When LaNiSn₂ (Cmcm) (structure optimized with r2SCAN, axes chosen so that b > c > a) is calculated with r2SCAN + Boltzmann transport with a constant mean free path (remark: not checked against measurements), the [ρ(B) − ρ(0)]/ρ(0) (orbital, B ⊥ J, mean of three axes, Bλ = 100 T nm) is 2.1 %, the [ρ(B) − ρ(0)]/ρ(0) (orbital, B ⊥ J, mean of three axes, Bλ = 1000 T nm) is 47 %, the orbital magnetoresistance with field parallel to current (average of three axes, B times mean free path = 100 T nm) is 0.94 % and the orbital magnetoresistance with field parallel to current (average of three axes, B times mean free path = 1000 T nm) is 18 %. We ran r2SCAN + Boltzmann transport with a constant mean free path on AlC₂Ta₃ (P6₃/mmc) (at the r2SCAN equilibrium geometry) (remark: not checked against measurements) and found that its [ρ(B) − ρ(0)]/ρ(0) (orbital, B ⊥ J, mean of three axes, Bλ = 100 T nm) is 7.4 %, its [ρ(B) − ρ(0)]/ρ(0) (orbital, B ⊥ J, mean of three axes, Bλ = 1000 T nm) is 250 %, its orbital magnetoresistance with field parallel to current (average of three axes, B times mean free path = 100 T nm) is 2.0 % and its orbital magnetoresistance with field parallel to current (average of three axes, B times mean free path = 1000 T nm) is 18 %. When Heusler Pd2HfAl (Fm-3m) (r2SCAN structure) is calculated with r2SCAN with spin–orbit coupling + Boltzmann transport with a constant mean free path (remark: not checked against measurements; the lattice has imaginary phonons at 295 K in one or more functionals), the [ρ(B) − ρ(0)]/ρ(0) (orbital, B ⊥ J, mean of three axes, Bλ = 100 T nm) is 1.1 %, the [ρ(B) − ρ(0)]/ρ(0) (orbital, B ⊥ J, mean of three axes, Bλ = 1000 T nm) is 41 %, the orbital magnetoresistance with field parallel to current (average of three axes, B times mean free path = 100 T nm) is 0.59 % and the orbital magnetoresistance with field parallel to current (average of three axes, B times mean free path = 1000 T nm) is 12 %. We ran r2SCAN + Boltzmann transport with a constant mean free path on η-AuSn₄ (Ccce) (r2SCAN-optimized geometry with lattice parameters c < a < b) (remark: not checked against measurements) and found that its [ρ(B) − ρ(0)]/ρ(0) (orbital, B ⊥ J, mean of three axes, Bλ = 100 T nm) is 5.1 %, its [ρ(B) − ρ(0)]/ρ(0) (orbital, B ⊥ J, mean of three axes, Bλ = 1000 T nm) is 92 %, its orbital magnetoresistance with field parallel to current (average of three axes, B times mean free path = 100 T nm) is 2.3 % and its orbital magnetoresistance with field parallel to current (average of three axes, B times mean free path = 1000 T nm) is 31 %. We ran HSE06 + Boltzmann transport with a constant mean free path on BaCuSn2 (Cmcm) (r2SCAN structure, axes c < a < b) (remark: not checked against measurements) and found that its [ρ(B) − ρ(0)]/ρ(0) (orbital, B ⊥ J, mean of three axes, Bλ = 100 T nm) is 3.7 %, its [ρ(B) − ρ(0)]/ρ(0) (orbital, B ⊥ J, mean of three axes, Bλ = 1000 T nm) is 83 %, its orbital magnetoresistance with field parallel to current (average of three axes, B times mean free path = 100 T nm) is 1.6 % and its orbital magnetoresistance with field parallel to current (average of three axes, B times mean free path = 1000 T nm) is 21 %. We ran PBEsol + Boltzmann transport with a constant mean free path on CuSiY (P6₃/mmc) (at the r2SCAN equilibrium geometry) (remark: not checked against measurements) and found that its [ρ(B) − ρ(0)]/ρ(0) (orbital, B ⊥ J, mean of three axes, Bλ = 100 T nm) is 1.9 %, its [ρ(B) − ρ(0)]/ρ(0) (orbital, B ⊥ J, mean of three axes, Bλ = 1000 T nm) is 66 %, its orbital magnetoresistance with field parallel to current (average of three axes, B times mean free path = 100 T nm) is 0.34 % and its orbital magnetoresistance with field parallel to current (average of three axes, B times mean free path = 1000 T nm) is 7.3 %. We ran r2SCAN with spin–orbit coupling + Boltzmann transport with a constant mean free path on LaPd (Cmcm) (structure optimized with r2SCAN, axes chosen so that b > c > a) (remark: not checked against measurements) and found that its [ρ(B) − ρ(0)]/ρ(0) (orbital, B ⊥ J, mean of three axes, Bλ = 100 T nm) is 1.4 %, its [ρ(B) − ρ(0)]/ρ(0) (orbital, B ⊥ J, mean of three axes, Bλ = 1000 T nm) is 32 %, its orbital magnetoresistance with field parallel to current (average of three axes, B times mean free path = 100 T nm) is 0.62 % and its orbital magnetoresistance with field parallel to current (average of three axes, B times mean free path = 1000 T nm) is 16 %. We ran r2SCAN with spin–orbit coupling + Boltzmann transport with a constant mean free path on Cr3Si-type Nb₃Pt (at the r2SCAN equilibrium geometry) (remark: not checked against measurements; the lattice has imaginary phonons at 295 K in one or more functionals) and found that its [ρ(B) − ρ(0)]/ρ(0) (orbital, B ⊥ J, mean of three axes, Bλ = 100 T nm) is 2.9 %, its [ρ(B) − ρ(0)]/ρ(0) (orbital, B ⊥ J, mean of three axes, Bλ = 1000 T nm) is 83 %, its orbital magnetoresistance with field parallel to current (average of three axes, B times mean free path = 100 T nm) is 1.0 % and its orbital magnetoresistance with field parallel to current (average of three axes, B times mean free path = 1000 T nm) is 17 %. We ran r2SCAN with spin–orbit coupling + Boltzmann transport with a constant mean free path on IrSn₂ (Fm3̄m) (at the r2SCAN equilibrium geometry) (remark: not checked against measurements) and found that its [ρ(B) − ρ(0)]/ρ(0) (orbital, B ⊥ J, mean of three axes, Bλ = 100 T nm) is 0.99 %, its [ρ(B) − ρ(0)]/ρ(0) (orbital, B ⊥ J, mean of three axes, Bλ = 1000 T nm) is 25 %, its orbital magnetoresistance with field parallel to current (average of three axes, B times mean free path = 100 T nm) is 0.65 % and its orbital magnetoresistance with field parallel to current (average of three axes, B times mean free path = 1000 T nm) is 16 %. When In₇K₂Sr (Cmcm) (relaxed using the r2SCAN functional, a the shortest axis and c the longest) is calculated with LAK + Boltzmann transport with a constant mean free path (remark: not checked against measurements), the [ρ(B) − ρ(0)]/ρ(0) (orbital, B ⊥ J, mean of three axes, Bλ = 100 T nm) is 3.6 %, the [ρ(B) − ρ(0)]/ρ(0) (orbital, B ⊥ J, mean of three axes, Bλ = 1000 T nm) is 51 %, the orbital magnetoresistance with field parallel to current (average of three axes, B times mean free path = 100 T nm) is 1.6 % and the orbital magnetoresistance with field parallel to current (average of three axes, B times mean free path = 1000 T nm) is 15 %. We ran r2SCAN with spin–orbit coupling + Boltzmann transport with a constant mean free path on CaGaSn (P6₃/mmc) (at the r2SCAN equilibrium geometry) (remark: not checked against measurements) and found that its [ρ(B) − ρ(0)]/ρ(0) (orbital, B ⊥ J, mean of three axes, Bλ = 100 T nm) is 2.8 %, its [ρ(B) − ρ(0)]/ρ(0) (orbital, B ⊥ J, mean of three axes, Bλ = 1000 T nm) is 74 %, its orbital magnetoresistance with field parallel to current (average of three axes, B times mean free path = 100 T nm) is 0.24 % and its orbital magnetoresistance with field parallel to current (average of three axes, B times mean free path = 1000 T nm) is 3.2 %. When Mg2Rh (I4/mmm) (r2SCAN structure) is calculated with r2SCAN with spin–orbit coupling + Boltzmann transport with a constant mean free path (remark: not checked against measurements), the [ρ(B) − ρ(0)]/ρ(0) (orbital, B ⊥ J, mean of three axes, Bλ = 100 T nm) is 0.46 %, the [ρ(B) − ρ(0)]/ρ(0) (orbital, B ⊥ J, mean of three axes, Bλ = 1000 T nm) is 17 %, the orbital magnetoresistance with field parallel to current (average of three axes, B times mean free path = 100 T nm) is 0.18 % and the orbital magnetoresistance with field parallel to current (average of three axes, B times mean free path = 1000 T nm) is 8.9 %. When B₂Co₃Zr (R3̄m) (at the r2SCAN equilibrium geometry) is calculated with HSE06 + Boltzmann transport with a constant mean free path (remark: not checked against measurements), the [ρ(B) − ρ(0)]/ρ(0) (orbital, B ⊥ J, mean of three axes, Bλ = 100 T nm) is 1.6 %, the [ρ(B) − ρ(0)]/ρ(0) (orbital, B ⊥ J, mean of three axes, Bλ = 1000 T nm) is 35 %, the orbital magnetoresistance with field parallel to current (average of three axes, B times mean free path = 100 T nm) is 0.78 % and the orbital magnetoresistance with field parallel to current (average of three axes, B times mean free path = 1000 T nm) is 13 %. We ran LAK + Boltzmann transport with a constant mean free path on HgS₂Ta (R3̄m) (at the r2SCAN equilibrium geometry) (remark: not checked against measurements; without dispersion, so weakly bound layers or chains may lie too far apart; the lattice has imaginary phonons at 295 K in one or more functionals) and found that its [ρ(B) − ρ(0)]/ρ(0) (orbital, B ⊥ J, mean of three axes, Bλ = 100 T nm) is 0.54 %, its [ρ(B) − ρ(0)]/ρ(0) (orbital, B ⊥ J, mean of three axes, Bλ = 1000 T nm) is 29 %, its orbital magnetoresistance with field parallel to current (average of three axes, B times mean free path = 100 T nm) is 0.28 % and its orbital magnetoresistance with field parallel to current (average of three axes, B times mean free path = 1000 T nm) is 16 %. When AuTl₂ (I4/mcm) (at the r2SCAN equilibrium geometry) is calculated with r2SCAN + Boltzmann transport with a constant mean free path (remark: not checked against measurements), the [ρ(B) − ρ(0)]/ρ(0) (orbital, B ⊥ J, mean of three axes, Bλ = 100 T nm) is 3.2 %, the [ρ(B) − ρ(0)]/ρ(0) (orbital, B ⊥ J, mean of three axes, Bλ = 1000 T nm) is 79 %, the orbital magnetoresistance with field parallel to current (average of three axes, B times mean free path = 100 T nm) is 1.5 % and the orbital magnetoresistance with field parallel to current (average of three axes, B times mean free path = 1000 T nm) is 21 %. We ran HSE06 + Boltzmann transport with a constant mean free path on Li₂MgTl (Fm3̄m) (at the r2SCAN equilibrium geometry) (remark: not checked against measurements) and found that its [ρ(B) − ρ(0)]/ρ(0) (orbital, B ⊥ J, mean of three axes, Bλ = 100 T nm) is 0.67 %, its [ρ(B) − ρ(0)]/ρ(0) (orbital, B ⊥ J, mean of three axes, Bλ = 1000 T nm) is 28 %, its orbital magnetoresistance with field parallel to current (average of three axes, B times mean free path = 100 T nm) is 0.41 % and its orbital magnetoresistance with field parallel to current (average of three axes, B times mean free path = 1000 T nm) is 15 %. We ran PBEsol + Boltzmann transport with a constant mean free path on HfNi3 (P63/mmc) (r2SCAN structure) (remark: not checked against measurements) and found that its [ρ(B) − ρ(0)]/ρ(0) (orbital, B ⊥ J, mean of three axes, Bλ = 100 T nm) is 1.4 %, its [ρ(B) − ρ(0)]/ρ(0) (orbital, B ⊥ J, mean of three axes, Bλ = 1000 T nm) is 52 %, its orbital magnetoresistance with field parallel to current (average of three axes, B times mean free path = 100 T nm) is 0.41 % and its orbital magnetoresistance with field parallel to current (average of three axes, B times mean free path = 1000 T nm) is 8.9 %. We ran PBEsol + Boltzmann transport with a constant mean free path on LiLaSn2 (Cmcm) (r2SCAN structure, axes c < a < b) (remark: not checked against measurements) and found that its [ρ(B) − ρ(0)]/ρ(0) (orbital, B ⊥ J, mean of three axes, Bλ = 100 T nm) is 4.2 %, its [ρ(B) − ρ(0)]/ρ(0) (orbital, B ⊥ J, mean of three axes, Bλ = 1000 T nm) is 87 %, its orbital magnetoresistance with field parallel to current (average of three axes, B times mean free path = 100 T nm) is 3.3 % and its orbital magnetoresistance with field parallel to current (average of three axes, B times mean free path = 1000 T nm) is 45 %. We ran r2SCAN with spin–orbit coupling + Boltzmann transport with a constant mean free path on Nb₅Si₃ (I4/mcm) (at the r2SCAN equilibrium geometry) (remark: not checked against measurements) and found that its [ρ(B) − ρ(0)]/ρ(0) (orbital, B ⊥ J, mean of three axes, Bλ = 100 T nm) is 3.3 %, its [ρ(B) − ρ(0)]/ρ(0) (orbital, B ⊥ J, mean of three axes, Bλ = 1000 T nm) is 68 %, its orbital magnetoresistance with field parallel to current (average of three axes, B times mean free path = 100 T nm) is 1.7 % and its orbital magnetoresistance with field parallel to current (average of three axes, B times mean free path = 1000 T nm) is 27 %. When Rb3Cu8S6 (C2/m) (r2SCAN structure, axes b < c < a) is calculated with HSE06 + Boltzmann transport with a constant mean free path (remark: not checked against measurements), the [ρ(B) − ρ(0)]/ρ(0) (orbital, B ⊥ J, mean of three axes, Bλ = 100 T nm) is 1.9 %, the [ρ(B) − ρ(0)]/ρ(0) (orbital, B ⊥ J, mean of three axes, Bλ = 1000 T nm) is 46 %, the orbital magnetoresistance with field parallel to current (average of three axes, B times mean free path = 100 T nm) is 1.6 % and the orbital magnetoresistance with field parallel to current (average of three axes, B times mean free path = 1000 T nm) is 33 %. When Hg₂Sr₃ (P4/mbm) (at the r2SCAN equilibrium geometry) is calculated with LAK + Boltzmann transport with a constant mean free path (remark: not checked against measurements; a lower, magnetic state may exist), the [ρ(B) − ρ(0)]/ρ(0) (orbital, B ⊥ J, mean of three axes, Bλ = 100 T nm) is 3.8 %, the [ρ(B) − ρ(0)]/ρ(0) (orbital, B ⊥ J, mean of three axes, Bλ = 1000 T nm) is 51 %, the orbital magnetoresistance with field parallel to current (average of three axes, B times mean free path = 100 T nm) is 1.6 % and the orbital magnetoresistance with field parallel to current (average of three axes, B times mean free path = 1000 T nm) is 18 %. When FeSi-type GaPd (at the r2SCAN equilibrium geometry) is calculated with LAK + Boltzmann transport with a constant mean free path (remark: not checked against measurements), the [ρ(B) − ρ(0)]/ρ(0) (orbital, B ⊥ J, mean of three axes, Bλ = 100 T nm) is 1.7 %, the [ρ(B) − ρ(0)]/ρ(0) (orbital, B ⊥ J, mean of three axes, Bλ = 1000 T nm) is 63 %, the orbital magnetoresistance with field parallel to current (average of three axes, B times mean free path = 100 T nm) is 0.69 % and the orbital magnetoresistance with field parallel to current (average of three axes, B times mean free path = 1000 T nm) is 16 %. When γ-HZr (P4₂/mmc) (at the r2SCAN equilibrium geometry) is calculated with r2SCAN with spin–orbit coupling + Boltzmann transport with a constant mean free path (remark: not checked against measurements), the [ρ(B) − ρ(0)]/ρ(0) (orbital, B ⊥ J, mean of three axes, Bλ = 100 T nm) is 1.1 %, the [ρ(B) − ρ(0)]/ρ(0) (orbital, B ⊥ J, mean of three axes, Bλ = 1000 T nm) is 38 %, the orbital magnetoresistance with field parallel to current (average of three axes, B times mean free path = 100 T nm) is 0.19 % and the orbital magnetoresistance with field parallel to current (average of three axes, B times mean free path = 1000 T nm) is 5.5 %. When LuPtSn (P-62m) (r2SCAN structure) is calculated with HSE06 + Boltzmann transport with a constant mean free path (remark: not checked against measurements), the [ρ(B) − ρ(0)]/ρ(0) (orbital, B ⊥ J, mean of three axes, Bλ = 100 T nm) is 0.32 %, the [ρ(B) − ρ(0)]/ρ(0) (orbital, B ⊥ J, mean of three axes, Bλ = 1000 T nm) is 14 %, the orbital magnetoresistance with field parallel to current (average of three axes, B times mean free path = 100 T nm) is 0.11 % and the orbital magnetoresistance with field parallel to current (average of three axes, B times mean free path = 1000 T nm) is 3.8 %. When Ti6Si2B (P-62m) (r2SCAN structure) is calculated with PBEsol + Boltzmann transport with a constant mean free path (remark: not checked against measurements), the [ρ(B) − ρ(0)]/ρ(0) (orbital, B ⊥ J, mean of three axes, Bλ = 100 T nm) is 0.44 %, the [ρ(B) − ρ(0)]/ρ(0) (orbital, B ⊥ J, mean of three axes, Bλ = 1000 T nm) is 24 %, the orbital magnetoresistance with field parallel to current (average of three axes, B times mean free path = 100 T nm) is 0.23 % and the orbital magnetoresistance with field parallel to current (average of three axes, B times mean free path = 1000 T nm) is 11 %. We ran r2SCAN + Boltzmann transport with a constant mean free path on Al₂CoY (Cmcm) (structure optimized with r2SCAN, axes chosen so that b > c > a) (remark: not checked against measurements) and found that its [ρ(B) − ρ(0)]/ρ(0) (orbital, B ⊥ J, mean of three axes, Bλ = 100 T nm) is 1.6 %, its [ρ(B) − ρ(0)]/ρ(0) (orbital, B ⊥ J, mean of three axes, Bλ = 1000 T nm) is 35 %, its orbital magnetoresistance with field parallel to current (average of three axes, B times mean free path = 100 T nm) is 0.51 % and its orbital magnetoresistance with field parallel to current (average of three axes, B times mean free path = 1000 T nm) is 13 %. When BaIrIn4 (Pmma) (r2SCAN structure, axes b < c < a) is calculated with LAK + Boltzmann transport with a constant mean free path (remark: not checked against measurements), the [ρ(B) − ρ(0)]/ρ(0) (orbital, B ⊥ J, mean of three axes, Bλ = 100 T nm) is 1.9 %, the [ρ(B) − ρ(0)]/ρ(0) (orbital, B ⊥ J, mean of three axes, Bλ = 1000 T nm) is 61 %, the orbital magnetoresistance with field parallel to current (average of three axes, B times mean free path = 100 T nm) is 0.49 % and the orbital magnetoresistance with field parallel to current (average of three axes, B times mean free path = 1000 T nm) is 9.8 %. We ran LAK + Boltzmann transport with a constant mean free path on NNi₃ (P6₃22) (at the r2SCAN equilibrium geometry) (remark: not checked against measurements) and found that its [ρ(B) − ρ(0)]/ρ(0) (orbital, B ⊥ J, mean of three axes, Bλ = 100 T nm) is 0.82 %, its [ρ(B) − ρ(0)]/ρ(0) (orbital, B ⊥ J, mean of three axes, Bλ = 1000 T nm) is 24 %, its orbital magnetoresistance with field parallel to current (average of three axes, B times mean free path = 100 T nm) is 0.31 % and its orbital magnetoresistance with field parallel to current (average of three axes, B times mean free path = 1000 T nm) is 8.0 %. When Cu₄InMg (F4̄3m) (at the r2SCAN equilibrium geometry) is calculated with r2SCAN + Boltzmann transport with a constant mean free path (remark: not checked against measurements), the [ρ(B) − ρ(0)]/ρ(0) (orbital, B ⊥ J, mean of three axes, Bλ = 100 T nm) is 1.6 %, the [ρ(B) − ρ(0)]/ρ(0) (orbital, B ⊥ J, mean of three axes, Bλ = 1000 T nm) is 45 %, the orbital magnetoresistance with field parallel to current (average of three axes, B times mean free path = 100 T nm) is 0.92 % and the orbital magnetoresistance with field parallel to current (average of three axes, B times mean free path = 1000 T nm) is 23 %. We ran r2SCAN + Boltzmann transport with a constant mean free path on In₂Li₃ (R3̄m) (at the r2SCAN equilibrium geometry) (remark: not checked against measurements) and found that its [ρ(B) − ρ(0)]/ρ(0) (orbital, B ⊥ J, mean of three axes, Bλ = 100 T nm) is 0.82 %, its [ρ(B) − ρ(0)]/ρ(0) (orbital, B ⊥ J, mean of three axes, Bλ = 1000 T nm) is 21 %, its orbital magnetoresistance with field parallel to current (average of three axes, B times mean free path = 100 T nm) is 0.38 % and its orbital magnetoresistance with field parallel to current (average of three axes, B times mean free path = 1000 T nm) is 16 %. When GaK (Pnma) (r2SCAN-optimized geometry with lattice parameters b < c < a) is calculated with r2SCAN + Boltzmann transport with a constant mean free path (remark: not checked against measurements), the [ρ(B) − ρ(0)]/ρ(0) (orbital, B ⊥ J, mean of three axes, Bλ = 100 T nm) is 7.4 %, the [ρ(B) − ρ(0)]/ρ(0) (orbital, B ⊥ J, mean of three axes, Bλ = 1000 T nm) is 110 %, the orbital magnetoresistance with field parallel to current (average of three axes, B times mean free path = 100 T nm) is 4.1 % and the orbital magnetoresistance with field parallel to current (average of three axes, B times mean free path = 1000 T nm) is 40 %. We ran HSE06 + Boltzmann transport with a constant mean free path on TeZr₃ (I4̄) (at the r2SCAN equilibrium geometry) (remark: not checked against measurements) and found that its [ρ(B) − ρ(0)]/ρ(0) (orbital, B ⊥ J, mean of three axes, Bλ = 100 T nm) is 2.9 %, its [ρ(B) − ρ(0)]/ρ(0) (orbital, B ⊥ J, mean of three axes, Bλ = 1000 T nm) is 85 %, its orbital magnetoresistance with field parallel to current (average of three axes, B times mean free path = 100 T nm) is 1.3 % and its orbital magnetoresistance with field parallel to current (average of three axes, B times mean free path = 1000 T nm) is 20 %.